DFT (r2SCAN) predicts that NaSmSe2 [R-3m] has an electronic contribution to the dielectric constant from r2SCAN of 5.53.
DFT (r2SCAN) predicts that MgHfN2 [I4_1/amd] has an electronic contribution to the dielectric constant from r2SCAN of 7.44.
DFT (r2SCAN) gives Hf2ZrN4 [Cmcm] an electronic contribution to the dielectric constant from r2SCAN of 10.74.
DFT (r2SCAN) gives CdZnTeSe [R3m] an electronic contribution to the dielectric constant from r2SCAN of 7.12.
DFT (r2SCAN) gives Cu2ZnIn2S5 [Cm] an electronic contribution to the dielectric constant from r2SCAN of 8.13.
DFT (r2SCAN) gives AgCuAl2Se4 [I-42m] an electronic contribution to the dielectric constant from r2SCAN of 6.61.
DFT (r2SCAN) gives Cd2ZnTe3 [Cc] an electronic contribution to the dielectric constant from r2SCAN of 7.68.
DFT (r2SCAN) gives Li2Mg2Si5O13 [P-1] an electronic contribution to the dielectric constant from r2SCAN of 2.53.
DFT (r2SCAN) gives scheelite-type HfGeO4 an electronic contribution to the dielectric constant from r2SCAN of 4.34.
DFT (r2SCAN) gives AgCuInGaTe4 [I-4] an electronic contribution to the dielectric constant from r2SCAN of 11.02.
DFT (r2SCAN) gives LuBiO3 [R3c] an electronic contribution to the dielectric constant from r2SCAN of 5.00.
DFT (r2SCAN) predicts that alpha-CuGaO2 has an electronic contribution to the dielectric constant from r2SCAN of 5.46.
DFT (r2SCAN) predicts that Ga2Si2O7 [C2/c] has an electronic contribution to the dielectric constant from r2SCAN of 2.99.
DFT (r2SCAN) predicts that Ba3Sn2 [P4_32_12] has an electronic contribution to the dielectric constant from r2SCAN of 18.80.
DFT (r2SCAN) predicts that δ-AlO(OH) [Pmn2_1] has an electronic contribution to the dielectric constant from r2SCAN of 3.01.
DFT (r2SCAN) gives Lu3Sb5O12 [I-43m] an electronic contribution to the dielectric constant from r2SCAN of 4.74.
DFT (r2SCAN) gives CdGaON [Pca21] an electronic contribution to the dielectric constant from r2SCAN of 5.70.
DFT (r2SCAN) predicts that phase II Na2SO4 has an electronic contribution to the dielectric constant from r2SCAN of 2.24.
DFT (r2SCAN) predicts that AgGaTe2 [I-42d] has an electronic contribution to the dielectric constant from r2SCAN of 9.91. Measurements on it find an electronic permittivity of 11.86 (chalcopyrite, in the basal plane).
DFT (r2SCAN) predicts that orthorhombic SrSnO3 [Pnma] has an electronic contribution to the dielectric constant from r2SCAN of 3.96.
DFT (r2SCAN) gives ScInS3 [I41/amd] an electronic contribution to the dielectric constant from r2SCAN of 6.34.
DFT (r2SCAN) predicts that Ta2Mo2O11 [R-3m] has an electronic contribution to the dielectric constant from r2SCAN of 4.20.
DFT (r2SCAN) gives Ge4TeS3 [P-1] an electronic contribution to the dielectric constant from r2SCAN of 12.95.
DFT (r2SCAN) predicts that In2MoO6 [P4_2/mnm] has an electronic contribution to the dielectric constant from r2SCAN of 5.76.